Mg2Zn2Cd2SSe5 [P3m1, no. 156]
functional: HSE06 hybrid DFT
remark: doubtful: it includes the strain energy of another functional's geometry
formation energy referenced to the P3m1 phases of Mg2Zn4SSe5 and Mg2Cd4SSe5: 18.64 meV per atom

Mg2ZnCd3SSe5 [P3m1, no. 156]
functional: HSE06 hybrid DFT
remark: doubtful: it includes the strain energy of another functional's geometry
formation energy referenced to the P3m1 phases of Mg2Zn4SSe5 and Mg2Cd4SSe5: 18.81 meV per atom

Mg2Zn3CdSSe5 [P3m1, no. 156]
functional: HSE06 hybrid DFT
remark: doubtful: it includes the strain energy of another functional's geometry
formation energy referenced to the P3m1 phases of Mg2Zn4SSe5 and Mg2Cd4SSe5: 13.32 meV per atom